Simulation summary

formula; space group; system; method; remark; result
orthorhombic lanthanum gallium oxide; -; Gaᵢ center; DD-RSH-CAM; -; "(3+/+) CTL above the VBM 4.29 eV; (3+/+) CTL below the CBM 2.18 eV"
polar orthorhombic hafnium dioxide; Pca2₁; Si_{Hf}–Va_{O} complex; PBE0; -; "(2+/+) CTL above the VBM 4.46 eV; (+/0) CTL above the VBM 4.68 eV; (0/−) CTL above the VBM 5.12 eV; (−/2−) CTL above the VBM 5.41 eV; (2−/3−) CTL above the VBM 5.61 eV; (3−/4−) CTL above the VBM 5.64 eV"
hexagonal lanthanum(III) oxide; -; Nᵢ center; HSE; further charges may be stable; "(3+/2+) CTL above the VBM 1.15 eV; (3+/2+) CTL below the CBM 4.12 eV; (2+/+) CTL above the VBM 1.66 eV; (2+/+) CTL below the CBM 3.62 eV; (+/0) CTL above the VBM 2.17 eV; (+/0) CTL below the CBM 3.11 eV"
Ba₃Sr₃Sb₂N₂; P6₃/mmc; La_{Ba} center; r²SCAN+rVV10 with HSE06 band edges; -; "(+/0) CTL above the VBM 1.34 eV; (+/0) CTL below the CBM 0.01 eV"
wurtzite ZnTe; P63mc; Ho on Zn's site; r²SCAN+rVV10 with HSE06 band edges; 4f levels left out; "(+/−) CTL above the VBM 1.81 eV; (+/−) CTL below the CBM 0.53 eV; (−/3−) CTL above the VBM 2.31 eV; (−/3−) CTL below the CBM 0.04 eV"
Hf₃O₃N₂; Cm; Va_{O} center, 2a position with (x, y, z) = (0.91, 0, 0.82); DD-RSH-CAM; -; "(2+/+) CTL above the VBM 2.67 eV; (2+/+) CTL below the CBM 2.69 eV; (+/0) CTL above the VBM 3.25 eV; (+/0) CTL below the CBM 2.11 eV; (0/−) CTL above the VBM 4.60 eV; (0/−) CTL below the CBM 0.76 eV"
LiCuO; I4/mmm; Mg_{Cu} center; DD-RSH-CAM; -; "(+/0) CTL above the VBM 2.20 eV; (+/0) CTL below the CBM 0.89 eV"
Ba2MgSi2O7; C2/c; Mg on Ba's site; r²SCAN with HSE06 band edges; -; "(+/0) CTL above the VBM 1.35 eV; (+/0) CTL below the CBM 4.91 eV; (0/−) CTL above the VBM 5.66 eV; (0/−) CTL below the CBM 0.60 eV"
lithium metatantalate (LiTaO₃); Pnma; Hᵢ center; DD-RSH-CAM; -; "(+/−) CTL above the VBM 4.69 eV; (+/−) CTL below the CBM 0.74 eV"
HfZrO4; Pc; Sr on Hf's site next to a vacancy of O, an ordered alloy; PBE0; the host may rearrange around Sr_Hf–v_O(+2); (2+/0) CTL above the VBM 1.22 eV
MgHg₂CdTe₄; I4̄2m; Li_{Cd} center; r²SCAN+rVV10 with HSE06 band edges; -; "(0/−) CTL above the VBM 0.03 eV; (0/−) CTL below the CBM 1.08 eV"
Li₈N₂Te; I4₁md; C_{N} center; HSE; -; "(+/0) CTL above the VBM 0.67 eV; (+/0) CTL below the CBM 2.72 eV; (0/−) CTL above the VBM 1.82 eV; (0/−) CTL below the CBM 1.57 eV"
In3AlAs4; P-43m; Sn on In's site; r²SCAN+rVV10 with HSE06 band edges; further charges may be stable; "(+/0) CTL above the VBM 1.03 eV; (+/0) CTL below the CBM 0.01 eV"
Ba₂SrWO₆; C2/m; K_{Ba} center; r²SCAN with HSE06 band edges; -; "(0/−) CTL above the VBM 1.09 eV; (0/−) CTL below the CBM 3.21 eV"
AuGeAs; C2; Se_{As} center; HSE; -; "(+/0) CTL above the VBM 0.45 eV; (+/0) CTL below the CBM 0.00 eV"
theta-aluminium oxide; C2/m; Ga_{Al}–Va_{O} complex; HSE; Ga_Al–v_O(+2) has rearranged away from the named sites; "(2+/0) CTL above the VBM 2.68 eV; (2+/0) CTL below the CBM 3.89 eV"
SrGa₂As₂O₇; R32; Si_{Ga} center; DD-RSH-CAM; The perfect crystal gains by a distortion that a defect or a carrier set off in another calculation, so it is probably unstable at 0 K, and these numbers are for the undistorted form; "(+/0) CTL above the VBM 5.39 eV; (+/0) CTL below the CBM 1.70 eV"
CuAu-ordered copper indium disulfide; P4̄m2; Hᵢ center; r²SCAN with HSE06 band edges; -; "(+/0) CTL above the VBM 1.11 eV; (+/0) CTL below the CBM 0.01 eV; (0/−) CTL above the VBM 1.12 eV; (0/−) CTL below the CBM 0.00 eV"
cubic spinel zinc indate; -; Sn_{In} center; HSE; -; "(+/0) CTL above the VBM 2.92 eV; (+/0) CTL below the CBM 0.03 eV"
zinc-blende SiGe; -; B_{Ge}–Fᵢ complex, ordered alloy phase; HSE; "B_Ge–F_i(0) can rearrange into a lower defect; B_Ge–F_i can rearrange into a lower defect"; "(0/2−) CTL above the VBM 0.85 eV; (0/2−) CTL below the CBM 0.25 eV"
Mg3(BO3)2; Pnnm; Li on Mg's site, site 2a at 0 0 0; DD-RSH-CAM; further charges may be stable; "(0/−) CTL above the VBM 2.78 eV; (0/−) CTL below the CBM 6.92 eV"
Cu₂InAlSe₄; I4̄; Mg_{Cu} center, 2c (0, 0.5, 0.25); HSE; -; "(+/0) CTL above the VBM 1.45 eV; (+/0) CTL below the CBM 0.01 eV"
GaAl₂P₃; Cc; Si_{Ga} center; HSE; -; "(+/0) CTL above the VBM 2.24 eV; (+/0) CTL below the CBM 0.05 eV"
alpha-NaFeO2-type SrHfN2; R-3m; Hf on Sr's site; HSE; further charges may be stable; "(2+/+) CTL above the VBM 1.19 eV; (2+/+) CTL below the CBM 0.00 eV; (+/0) CTL above the VBM 1.19 eV; (+/0) CTL below the CBM 0.00 eV"
4H-tin(IV) sulfide; -; Fe_{Sn} center; r²SCAN+rVV10 with HSE06 band edges; -; "(+/0) CTL above the VBM 0.49 eV; (+/0) CTL below the CBM 1.66 eV; (0/−) CTL above the VBM 1.45 eV; (0/−) CTL below the CBM 0.71 eV"
K₂LiGaF₆; Fm3̄m; Mg_{Li} center; DD-RSH-CAM; -; "(+/−) CTL above the VBM 10.91 eV; (+/−) CTL below the CBM 2.54 eV"
Li2TaNbO6; R3; Ta on Nb's site; r²SCAN with HSE06 band edges; "further charges may be stable; Its formation energy is below zero at every Fermi level, so either the crystal takes up this defect in bulk, or a competing phase that would limit it isn't listed"; "(4+/0) CTL above the VBM 0.82 eV; (4+/0) CTL below the CBM 4.28 eV"
silicon(IV) selenide (SiSe₂); I4̄2d; Br_{Se} center; DD-RSH-CAM; -; "(+/0) CTL above the VBM 2.28 eV; (+/0) CTL below the CBM 1.41 eV; (0/−) CTL above the VBM 2.46 eV; (0/−) CTL below the CBM 1.24 eV"
laurionite-type lead iodide hydroxide; -; C_{O} center; HSE; further charges may be stable; "(4+/3+) CTL above the VBM 0.16 eV; (4+/3+) CTL below the CBM 3.52 eV; (3+/2+) CTL above the VBM 0.66 eV; (3+/2+) CTL below the CBM 3.02 eV; (2+/+) CTL above the VBM 1.67 eV; (2+/+) CTL below the CBM 2.02 eV"
cubic gallium(III) phosphide; -; S_{P}–S_{P} complex; HSE; the host may rearrange around S_P–S_P(0); "(2+/0) CTL above the VBM 1.64 eV; (2+/0) CTL below the CBM 0.60 eV"
zircon-type hafnium orthosilicate; -; P_{Si}–Hᵢ complex; PBE0; some electrons of P_Si–H_i(-4) may be the host's own; (2−/4−) CTL above the VBM 7.02 eV
CaIn₂F₈; C2/m; O_{F} center, on the 8j site with fractional coordinates 0.14, 0.19, 0.32; r²SCAN with HSE06 band edges; further charges may be stable; "(0/−) CTL above the VBM 3.97 eV; (0/−) CTL below the CBM 2.93 eV"